First-principles data

Cd₅MgSe₃Te₃ (space group No. 156)
functional: DFT-PBEsol
compression modulus: 45 GPa

HfTaW₄ (space group No. 65), on the lattice of TiTaW4
functional: optB88-vdW
theoretical E_gap: 0.00 eV

CoCu₂In₂ (space group No. 156), at 8 GPa
functional: DFT-HSE06
theoretical E_gap: 0.00 eV

CoNbTi₄ (space group No. 123), +4.5% shear strain between [001] and [100]
functional: DFT-r2SCAN
theoretical E_gap: 0.00 eV

AsIn₃S₃ (space group No. 8), +4.5% uniaxial strain along [001], other dimensions held
functional: MACE-MPA-0+D3(BJ) (machine-learned potential)
frequency of the lowest Γ-point optical mode (negative values denote imaginary frequencies): 35.90 cm-1

InSe₂SnZn₃ (space group No. 166)
functional: DFT-PBEsol
C33: 164.5 GPa
C44: 18.53 GPa
isotropic Poisson ratio (VRH): 0.318
polycrystalline longitudinal sound velocity: 3.665 km s⁻¹
transverse elastic wave velocity in the polycrystal: 1.892 km s⁻¹
elastic-constant Debye temperature TD: 232.8 K

Ag2NiSn (space group P4/mmm)
functional: MACE-MPA-0 (machine-learned potential)
remark: without LO-TO splitting
highest phonon wavenumber at q = 0 (without LO–TO splitting): 160 cm-1

Al2B4N3P3 (space group C222)
functional: mBJ
effective mass of electrons: 0.30 m_0

Al₄As₃GaP₂ (space group No. 119), +0.75% uniaxial strain along [110]
functional: DFT-PBEsol
atomic volume: 21.8 Å^3/atom

Mo₂PtRh (space group No. 47)
functional: DFT-HSE06
remark: doubtful: it includes the strain energy of another functional's geometry
heat of formation: -0.28 eV atom⁻¹

Ta3TiC2Sn2 (space group P3m1)
functional: DFT-HSE06
density of states within about 0.2 eV of the Fermi energy: 0.336 states/eV per atom

Sn2Si3Ge3 (space group Pm)
functional: DFT-HSE06
atomic volume: 24.6 Å^3/atom

Ca₄MgTe₅ (space group No. 71), +1% biaxial strain in the (001) plane
functional: DFT-r2SCAN
atomic volume: 31.7 Å^3/atom

Ta6BSi2 (space group P-62m)
functional: DFT-r2SCAN
atomic volume: 15.3 Å^3/atom

Ba₂FeO₆Sc (space group No. 225)
functional: LC-ωPBE
remark: not the ground state
atomic volume: 12.5 Å^3/atom

Al₃Rh (space group No. 194)
functional: DFT-HSE06
heat of formation: -0.80 eV atom⁻¹

BaIrZr (space group No. 129)
functional: BLYP
remark: doubtful: it relaxed to a cell whose proportions differ from the given one's by over 8%
heat of formation: -0.73 eV atom⁻¹

CaGaLaMg (space group No. 216)
functional: PET-OMat-S (machine-learned potential)
compression modulus: 36 GPa

HfTiTe4 (space group P2/m), at 4.5 GPa
functional: HSE06+D3(BJ)
theoretical E_gap: 0.00 eV

CuGdOSe (space group No. 129), +2.25% uniaxial strain along [100]
functional: DFT-r2SCAN
frequency of the lowest Γ-point optical mode (negative values denote imaginary frequencies): 50.46 cm-1

Al₂C₂Sr (space group No. 164)
functional: PET-OMAD-S (machine-learned potential)
heat of formation: -0.12 eV atom⁻¹

RbInSe (space group Cmcm)
functional: DFT-r2SCAN
remark: without LO-TO splitting
highest phonon wavenumber at q = 0 (without LO–TO splitting): 182 cm-1

MnO₂ (space group No. 58)
functional: PBEsol+DMFT
theoretical E_gap: 1.50 eV
measured: MnO2 (β): band gap 0.26 eV (thermal gap from intrinsic conduction, intrinsic conductivity vs temperature)

Co4Ni4AsP3 (space group I4mm), at 5 GPa
functional: r2SCAN+SOC
atomic volume: 11.0 Å^3/atom